DFT results

ordered Hf0.5Zr0.5O2 in Pc, no. 7, vacant Zr site (Vac_Zr), polar orthorhombic phase, Hf and Zr in alternate (001) planes, charge -3, spin 1/2, about C1 symmetry, nucleus: Hf with 7 O at 2.01 to 2.31 Å, 4.17 Å from the atom with the most spin
functional: r2SCAN on HSE06 geometries
remark: this charge is never the stable one; the isotropic part lacks core polarization
isotropic component of the ¹⁷⁷Hf hyperfine tensor: 18.3 MHz
axial part (A∥ − A_iso)/2 of the ¹⁷⁷Hf hyperfine tensor: 3.43 MHz